Simulation summary

an adlayer of NH2 on the Al-terminated (100) surface of NiAl (1.0 nm² cell) was studied in optB88-vdW//rev-vdW-DF2 (remark: not checked against measurements; the surface itself rearranges; at best metastable in rev-vdW-DF2), where its average formation energy per adsorbate at a coverage of 13.1 nm⁻², relative to gas-phase NH3 and H2 equals -0.97 eV.
an adlayer of atomic Cu on Al/Cu-terminated θ-CuAl2(101) (1.41 nm² cell) was studied in RPBE//rev-vdW-DF2 (remark: not checked against measurements), where its average formation energy per adsorbed species at 0.7 per square nanometre, referred to solid copper equals -0.13 eV.